Computed values

According to DFT-LDA, a sheet of orthorhombic ZnSn3O4 (Amm2, #38) (number of layers: 3) has a harmonic average of the effective mass of holes over crystal directions of 2.021 m_0.
At the DFT (PBEsol) level, the (100) surface of Y2ScAu (Imm2) (5.4 Å film) shows a specific surface energy of 1.3 J/m^2.
According to r2SCAN meta-GGA, a substitutional Mg impurity at the Ag site in orthorhombic CdAg2Ca5 (Fmmm, #69) (1 out of 8) has an a of 11.48 Å, a lattice constant b of 11.50 Å, a cell length c of 14.97 Å, an average distance from the dopant site to its 9 nearest neighbors of 3.253 Å and a ΔV/V (per-atom volumes) of 1.522 %.
At the PET-MAD-S 1.6 (machine-learned potential) level, monoclinic W4Te7S (Pm, #6) (remark: doubtful: it includes the strain energy of another functional's geometry) shows a formation energy of -0.2 eV atom⁻¹.
According to HISS, a substitutional Cs impurity at the Rb site in tetragonal HgNaRb2F6 (I4/m, #87) (25% Cs doping) (remark: doubtful: the average over energy may be far from the value at the Fermi level itself, and can even change the other way) has a D(E) averaged from about 0.4 eV below to about 0.4 eV above EF of 0.273 states/eV per atom.
At the HSEsol+SOC level, orthorhombic Zn4RhIrCa2 (Amm2, #38) (remark: doubtful: the cell and its end members may not have kept one structure) shows an alloy formation enthalpy from the Cmcm parent compounds CaRhZn2 and CaIrZn2 of -2.363 meV per atom.
According to HISS, a neutral vacancy on the Nb sublattice (site 1 of 5) in tetragonal ZnWNb14 (P4/mmm, #123) (32 atoms per supercell) has a D(E) averaged from about 0.4 eV below to about 0.4 eV above EF of 0.873 states/eV per atom.
According to vdW-DF2, a substitutional P impurity at the Se site in tetragonal In2ZnSe4 (P-42m, #111) (1 out of 16) has a total spin moment per cell of 1 μ_B and a largest atomic spin magnetic moment of 0.735 μ_B.
At the r2SCAN+SOC level, tetragonal Ru4Ba4As3P (I4mm, #107) shows a D(E) averaged from about 0.4 eV below to about 0.4 eV above EF of 0.602 states/eV per atom and an alloy formation enthalpy from the P4/nmm parent compounds BaRuP and BaRuAs of 0.590 meV per atom.
At the DFT (PBEsol) level, Ta substituting for Sc in Sc2FeRh5B2 (P4/mbm) (1 in 8) shows a D(E) averaged from about 0.4 eV below to about 0.4 eV above EF of 0.508 states/eV per atom, a spin polarization near the Fermi level of -25.66 %, a total spin moment per cell of 16.5 μ_B and a largest atomic spin magnetic moment of 3.174 μ_B.
At the HSE06+D3 level, a sheet of monoclinic MoWS2Te2 (P2/m, #10) (number of layers: 3) (remark: doubtful) shows an ionisation energy of 4.1 eV.
According to r2SCAN meta-GGA, orthorhombic Zn3Ag4Zr2(001) surface (Fmmm, #69) (slab thickness = 13.4 Å) has a D(E) averaged from about 0.2 eV below to about 0.2 eV above EF of 0.581 states/eV per atom.
According to DFT (PBEsol), a substitutional Rh impurity at the Ir site in tetragonal Ir2ErSi2 (I4/mmm, #139) (25% Rh doping) has an a of 4.032 Å, a cell length c of 9.911 Å, an average distance from the dopant site to its 4 nearest neighbors of 2.377 Å and a ΔV/V (per-atom volumes) of -0.264 %.
At the PET-OMAD-S (machine-learned potential) level, a neutral vacancy on the Ta sublattice (next to 7 Pt, 1 Rh and 4 Ta) in orthorhombic Pt5RhTa6 (Immm, #71) (supercell size: 36 atoms, reference: pure elements) shows a formation enthalpy of 2.1 eV.
At the r2SCAN meta-GGA level, a substitutional N impurity at the O site (site 4 of 6) in monoclinic RuLaCa2O6 (Pc, #7) (1 out of 24) (remark: not the ground state) shows a calculated maximum bandgap in the neighbourhood of the Fermi energy of 0.598 eV and a calculated gap between the highest occupied and lowest unoccupied levels of 0.598 eV.
According to TM, a substitutional Pb impurity at the Sn site in tetragonal SnPt6Ti (P4/mmm, #123) (1 out of 4) has a D(E) averaged from about 0.4 eV below to about 0.4 eV above EF of 0.443 states/eV per atom.
At the HISS level, tetragonal GaInCo4Y4 (P4/m, #83) (remark: doubtful: it relaxed to a cell whose proportions differ from the given one's by over 8%) shows a D(E) averaged from about 0.4 eV below to about 0.4 eV above EF of 0.297 states/eV per atom, a spin polarization near the Fermi level of 25.79 %, a largest atomic spin magnetic moment of 1.831 μ_B and an alloy formation enthalpy from the P4/mbm parent compounds Y2Co2In and Y2Co2Ga of -32.74 meV per atom.
At the GAM level, a neutral Pd-on-Ni antisite in cubic NiPdScMg (F-43m, #216) (32 atoms per supercell) shows a D(E) averaged from about 0.4 eV below to about 0.4 eV above EF of 0.673 states/eV per atom.
According to rVV10, a neutral Br-on-Pu antisite in orthorhombic PuBr3 (Cmcm, #63) (24 atoms per supercell) (remark: doubtful) has a D(E) averaged from about 0.4 eV below to about 0.4 eV above EF of 1.099 states/eV per atom and a spin polarization near the Fermi level of 80.31 %.
At the HSE06 hybrid DFT level, a neutral P-on-Al antisite in cubic Al4Sb3P (P-43m, #215) (32 atoms per supercell) shows a calculated maximum bandgap in the neighbourhood of the Fermi energy of 0.852 eV and a calculated gap between the highest occupied and lowest unoccupied levels of 0.852 eV.
At the r2SCAN meta-GGA level, tetragonal VTa5Si2 (P-4m2, #115) shows a formation energy of -0.3 eV atom⁻¹.
According to HSE06+D3, triclinic SiAsS (P-1, #2) has an a of 4.406 Å, a lattice constant b of 5.833 Å, a cell length c of 6.267 Å, a volumetric mass density of 3.123 g/cm3, a ⟨dNN⟩ of 2.226 Å and a Si–neighbour distance averaged over the 4 closest atoms of 2.267 Å.
At the AM05 level, rhombohedral Ti2Nb4TaC7 (R-3m, #166) shows a D(E) averaged from about 0.4 eV below to about 0.4 eV above EF of 0.327 states/eV per atom.
At the DFT (PBEsol) level, the (010) surface of PbSn2Te3 (Immm) (12.7 Å film) shows an ionisation energy of 4.2 eV.